formula; symmetry; system; theory; remark; isotropic ²³Na hyperfine coupling a [MHz]; axial ²³Na hyperfine coupling b (A∥ = a + 2b) [MHz]
α-Al2O3; -; Na dopant on an Al site (Na_Al), charge +1, spin 3/2, about C3 symmetry, nucleus: Na with 6 O at 2.12 to 2.23 Å, part of the defect, 2.12 Å from the atom with the most spin; r2SCAN on HSE06 geometries; "the ground state is unsure; the isotropic part lacks core polarization"; 2.92; -0.54
diamond cubic Si; Fd-3m; Au on Si's site next to interstitial Na, charge -1, spin 1/2, about C1 symmetry, nucleus: Na with 9 Si at 2.52 to 2.78 Å and 1 Au at 2.57 Å, part of the defect, 2.77 Å from the atom with the most spin; r2SCAN on HSE06 geometries; the isotropic part lacks core polarization; -1.18; 1.44